DFT results

Q: What does r²SCAN give for KPbB5O9 (P21/c)?
A: The modulus of rigidity (G) is 23.6 GPa, the Young modulus is 56.0 GPa, the Poisson's ratio is 0.18, the density is 3.80 g/cm3, the incompressibility K is 26.2 GPa and the universal elastic anisotropy (A_U) is 1.9.

Task: estimate the r²SCAN result for Rh5VZn2 (I4/mmm).
Answer: Zn NQCC (absolute value) 3.36 MHz and highest zero-field quadrupole resonance frequency of the Zn nuclei 1.01 MHz

Q: What does r²SCAN give for Cs4F12KMg3 (Im-3m)?
A: The 5p orbital population per Cs atom (occupied states) is 5.9, the occupied Cs 5p band centre relative to E_F is -4.05 eV, the 3p orbital population per K atom (occupied states) is 6.0, the occupied K 3p band centre relative to E_F is -8.89 eV, the 2p orbital population per F atom (occupied states) is 5.8 and the occupied F 2p band centre relative to E_F is -0.84 eV.

Q: What does r²SCAN give for AmCaO6Ra2 (P21/c)?
A: The highest spin moment in any atom-centred sphere is 3.19 μ_B and the energy change from the most favourable altermagnetic order to the most favourable competing order is -5.7 meV per magnetic atom.